Simulation summary

At the DFT-PBEsol level, InGaAlP<sub>3</sub> (#44) shows a unit cell dimension a of 3.943 Å, a unit cell dimension b of 3.951 Å and a c-axis length of 16.82 Å.
At the MACE-MPA-0 (machine-learned potential) level, orthorhombic GeS (Pnma) (remark: doubtful: it includes the strain energy of another functional's geometry) shows a heat of formation of -0.26 eV atom⁻¹. When GeS (Pnma) is measured, the formation enthalpy is -69 kJ/mol (orthorhombic).
At the DFT-PBE level, Ga2Se2S (P1) shows an electron band mass of 0.17 m₀.
According to DFT-PBEsol, ordered Ge<sub>0.125</sub>Si<sub>0.875</sub> (#1) has a unit cell dimension a of 3.867 Å, a unit cell dimension b of 6.696 Å and a c-axis length of 6.697 Å.
According to DFT (LDA), the (010) face of FeAsS (#14) (8.4 Å thick layer) (remark: doubtful: it includes the strain energy of another functional's geometry) has a surface energy per unit area of 1.71 J m-2.
According to DFT-r2SCAN, the (110) face of tetragonal WSi<sub>2</sub> (#139) (11.4 Å thick layer) (remark: doubtful: it includes the strain energy of another functional's geometry) has a surface energy per unit area of 2.40 J m-2.
According to PBE+D3(BJ), 1T-TiSe<sub>2</sub> has a heat of formation of -1.12 eV atom⁻¹.
According to DFT-r2SCAN, ordered In<sub>0.8</sub>Al<sub>0.1</sub>Ga<sub>0.1</sub>Sb (#8) has a density of 5.466 g/cm3, an average nearest-neighbor distance ⟨d<sub>NN</sub>⟩ of 2.768 Å, a unit cell dimension a of 7.929 Å, a unit cell dimension b of 22.88 Å, a c-axis length of 7.929 Å and a cell angle beta (conventional cell) of 109.4 deg.
According to PBE+D3(BJ), ordered WS<sub>1.2</sub>Se<sub>0.8</sub> (#8) has a computed max. energy gap near E<sub>F</sub> of 0.894 eV and a computed energy gap between occupied and unoccupied states of 0.894 eV.
At the DFT-PBEsol level, cubic double perovskite Ba<sub>2</sub>CaMoO<sub>6</sub> shows a unit cell dimension a of 8.352 Å, a density of 5.777 g/cm3, an average nearest-neighbor distance ⟨d<sub>NN</sub>⟩ of 2.159 Å and a shortest interatomic distance of 1.916 Å. Experimentally, it has a = 8.376 Å.
According to DFT-PBE, the (001) face of Ag (#225) (10.4 Å thick layer) has a surface energy per unit area of 0.79 J m-2. In experiments on Ag (Fm-3m), the mean surface energy is 1.14 J/m².
At the rigid-ion Morse (force field) level, the (11-20) face of ordered Mg<sub>0.5</sub>Zn<sub>0.5</sub>O (#156) (9.9 Å thick layer) shows a surface energy per unit area of 1.27 J m-2.
According to DFT-PBE, the (001) face of TiGeSi (#15) (8.6 Å thick layer) has a WF of 3.86 eV.
According to MS2, ordered GeS<sub>0.5</sub>Se<sub>0.25</sub>Te<sub>0.25</sub> (#6) has an electron band mass of 0.33 m₀.
At the vdW-DF level, Bi<sub>Te</sub> in Cd<sub>3</sub>S<sub>2</sub>Te (#156) (-3% biaxial strain in the (0001) plane (indexed on the ordered cell), 1 in 4) (remark: doubtful: the moment doesn't fit the electron count, so bands are partly filled on this k-mesh) shows a total magnetic moment per cell of 0.662 Bohr magnetons and a maximum atom-resolved spin moment of 0.290 Bohr magnetons.
According to DFT-PBE, neutral V<sub>Y</sub> in Y<sub>2</sub>GeSiO<sub>7</sub> (#8) (periodic cell with 33 atoms) has a mean outward displacement of first-shell atoms from the defect site of 0.393 Å and a displacement d<sub>max</sub> of the most displaced host atom of 0.737 Å.